Simulation summary

1. [Ni(C₄H₄O₄)(H₂O)₅](aq), octahedral, triplet, ligand bound by 1 carboxyl O; ligand, in any protonation state: succinate: ωB97M-V/SMD//B3LYP-D4 with 12 explicit outer waters total intrinsic atomic orbital (IAO) charge on the outer waters 0.02 e
2. gaseous SiH3(Me-amd), name: (N,N'-dimethylacetamidinato)silane: r2SCAN-D4//ωB97X-D3(BJ) (remark: not checked against measurements; the ion is at best metastable) vertical detachment energy of the anion 0.78 eV
3. conversion of gaseous RhH(PF₃)₄ + 1/8 (CH₃)₃CNH₂ into solid rhodium and the gaseous by-products 4 PF₃ + 1/2 CH₄ + 1/8 NH₃: CCSD(T) with measured sublimation enthalpies Δ_rH(298 K) 1.60 eV
4. interstitial O₂ in amorphous Ga-Zn-O (Ga:Zn = 1:1), void-adjacent site whose q = 0 configuration is triplet O₂ with neither O metal-bound: HSE06 (remark: a learned potential made the glass; not checked against measurements, and a related check on crystals missed; one site in one model) effective correlation energy U_eff 0.17 eV
5. reaction RuOF(g) → RuF(g) + O(g): B2GP-PLYP-D3(BJ)//ωB97X-D3(BJ) (remark: not checked against measurements; a ground state's spin is unsure; spin-contaminated) bond dissociation energy D_0 5.35 eV
6. regular O atom near the interface of HfO2/SiO2 on Si(001), 2.2 Å into the amorphous SiO2 from interface 4, the lower (001) face of Si against SiO2, total charge +1, reaction: H in a bond of the channel → H on the interface's O: r2SCAN + harmonic transition-state theory (remark: one path at one site in one model; only H's modes are counted; no tunnelling; not checked against measurements) hydrogen/deuterium rate ratio of the forward reaction at 125 °C 2.4, hydrogen/deuterium rate ratio of the forward reaction at 400 °C 1.8, reverse H/D kinetic isotope effect at 125 °C 5.3, reverse H/D kinetic isotope effect at 400 °C 2.7
7. surface reaction CH₃CCCCH₃(ads) + O(ads) → CH₃CCCCH₂(ads) + OH(ads) on Mo(110): harmonic transition-state theory on r2SCAN+rVV10//rev-vdW-DF2 (remark: the same calculation in rev-vdW-DF2 missed its lab check on barriers) log10(k_f/s⁻¹) at 200 °C, per site at unit coverages -2.1, log10(k_f/s⁻¹) at 300 °C, per site at unit coverages 0.5, log10(k_f/s⁻¹) at 400 °C, per site at unit coverages 2.3, log10(k_rev/s⁻¹) at 300 °C, per site at unit coverages 9.2
8. AlNi (Pm-3m), slip on (110) with slip vector [001], in-plane biaxial strain of −2% (negative = compressive): r2SCAN (remark: not checked against measurements) unstable stacking-fault energy, relaxed only along the normal 1412 mJ/m², fractional slip displacement at the energy maximum, relaxed only along the plane normal 0.5, ideal shear strength (atoms relaxed only normal to the slip plane) 16.80 GPa
9. In-Ga-Zn oxide (amorphous, 1:4:1 metal atomic ratio), O atom (bonded to 1 In and 2 Ga; 3.09 Å from the defect) at an O vacancy (charge +2; the missing O was bonded to 1 In and 2 Ga; nearest metals Ga at 2.6 Å, In at 2.7 Å, Ga at 3.1 Å, Ga at 3.3 Å and Zn at 3.4 Å): r2SCAN (remark: such values missed their lab check; a learned potential made the glass; includes a lasting rearrangement of the glass) ¹⁷O C_Q 6.19 MHz, quadrupolar asymmetry parameter η_Q 0.30
10. Zn_i in amorphous ZrO₂, E_F − E_VBM = E_g/2: PBEsol on r2SCAN geometries (remark: not checked against measurements; a learned potential made the glass) stable charge state q 2 e
11. bare copper(111), reaction [C2H3O2]* + AlMe2(OiPr) → Me* + [C2H3O2]AlMe(OiPr)* (AlMe2(OiPr) = isopropoxodimethylaluminium) at a full inhibitor layer of acetic acid (bound by AcOH → C2H3O2* + ½ H2; 6.7 per nm²), less one molecule per cell,, surface cell area 1.48 nm²: optB88-vdW//r2SCAN+rVV10 (remark: not checked against measurements) apparent activation energy relative to the separated reactants -0.62 eV, activation barrier from the adsorbed state 0.60 eV, reaction energy to the adsorbed products, relative to the separated reactants -2.10 eV
12. isolated system of one neutral silver atom and one neutral tungsten atom, lowest state found, E(AB) − E(A) − E(B): scalar-relativistic r2SCAN (remark: not checked against measurements) interaction energy at a separation of 0.4 Å 7801.2 eV, interaction energy at a separation of 0.45 Å 5386.7 eV, interaction energy at a separation of 0.5 Å 3807.8 eV, interaction energy at a separation of 0.6 Å 2054.9 eV, interaction energy at a separation of 0.7 Å 1175.2 eV, interaction energy at a separation of 0.8 Å 685.0 eV